crystal, case, functional, remark, result
"Ge(100)-(2×1) with two H atoms per dimer, one at each end", "C atom (in C9H17N2Zr; bonded to 3 H and N; one of 4 alike) of the adsorbed product of the step Ge-H* + ZrCp(NMe2)3 → Ge-Zr(C5H5)(NMe2)2* + HNMe2, coverage 0.78 per nm²", r²SCAN ΔSCF on r²SCAN+rVV10 geometries, not checked against measurements; the product may have lower forms, C 1s CLS w.r.t. C coordinated to 3 H and 1 N in the free CpZr(NMe2)3 molecule -0.30 eV; initial-state part of the C 1s shift (relative to C bonded to 3 H and N in gaseous ZrCp(NMe2)3) 0.99 eV; final-state contribution to the C 1s core-level binding-energy shift relative to C bonded to 3 H and N in gas-phase ZrCp(NMe2)3 -1.29 eV
"Mo(110)-(2×1)-O (θ = 1/2, 3-fold hollow sites)", "C atom (bonded to 2 H, O and C; C-O 1.47 Å, C-C 1.51 Å; one of 2 alike) of intact adsorbed Si(OEt)4, coverage 0.89 per nm²", r²SCAN ΔSCF on r²SCAN+rVV10 geometries, "not checked against measurements; at best metastable, as a reacted form is lower", "core-level C 1s binding-energy shift (relative to C bonded to 2 H, O and C in gaseous Si(OEt)4, after adding the adsorbate-free surface's work function) -0.46 eV; initial-state part of the C 1s shift (relative to C bonded to 2 H, O and C in gaseous Si(OEt)4, after adding the adsorbate-free surface's work function) 1.75 eV; final-state (screening) part of the C 1s shift (relative to C bonded to 2 H, O and C in gaseous Si(OEt)4, after adding the adsorbate-free surface's work function) -2.21 eV"